Calculated properties

At the hybrid DFT (HSE06) level, SrPdIO6 [C2] shows a calculated E_g^dir of 2.50 eV.

At the hybrid DFT (HSE06) level, CsCu3Zn2V2O10Cl [C2] shows a calculated E_g^dir of 3.37 eV.

According to hybrid DFT (HSE06), Cs2RhO3 [Cmcm] has a calculated E_g^dir of 2.10 eV.

At the hybrid DFT (HSE06) level, Li3Ni2RuO6 [C2/m] shows a calculated E_g^dir of 2.16 eV.

At the hybrid DFT (HSE06) level, K4As3 [Cmcm] shows a calculated E_g^dir of 0.63 eV.

At the hybrid DFT (HSE06) level, CsRb2Ge2Cl7 [C2/m] shows a calculated E_g^dir of 2.39 eV and a calculated E_g (with SOC) of 2.34 eV.

At the hybrid DFT (HSE06) level, La(HCO2)3 [R3m] shows a calculated E_g^dir of 6.16 eV and a calculated E_g (with SOC) of 6.10 eV.

In experiments on CuInGeSe4 (tetragonal), the band gap is 1.3 eV. According to hybrid DFT (HSE06), CuInGeSe4 [I-4] has a calculated E_g^dir of 1.74 eV and a calculated E_g (with SOC) of 1.68 eV.